First-principles data

Task: estimate the r²SCAN+U result for LaCrSbO6 in Cc, monoclinic.
Answer: magnetic moment per atom 0.00 μ_B/atom

Task: estimate the r²SCAN+U result for MgCrVO4 in Imma, orthorhombic.
Answer: magnetic moment per atom 0.14 μ_B/atom

Task: estimate the r²SCAN+U result for BaLaCrO4 in I4mm, tetragonal.
Answer: magnetic moment per atom 0.00 μ_B/atom

Q: What does r²SCAN give for La6MnGe2S14 in P3, trigonal?
A: The magnetic moment per atom is 0.00 μ_B/atom.